According to r²SCAN, a substitutional B impurity at the Si site (site 3 of 3) in Sn2Si5Ge7 (Cm, #8) (1 in every 10 substituted) has a calculated energy separation between the highest filled and lowest empty states of 0.000 eV. At the GGA-PBE level, the (110) Li2ClF surface (P4/mmm, #123) (film thickness 7.2 Å) (remark: doubtful: the cells may differ in a second way, such as a distortion that only some of them made, so their differences needn't come from the stated change) shows a mean nearest-neighbour (NN) spacing of 2.150 Å, a film thickness t from the outermost nuclear positions of 5.345 Å and a shortest interatomic distance d_min of 1.909 Å. According to GGA-PBE, the (11-20) AgZn3 surface (P-6m2, #187) (film thickness 7.2 Å) has a surface energy σ of 0.79 J m⁻². At the GGA-PBEsol level, a freestanding sheet of WSe2 (tungsten(IV) selenide) shows an a-axis length of 3.272 Å and an out-of-plane distance between the outermost atoms of 3.351 Å.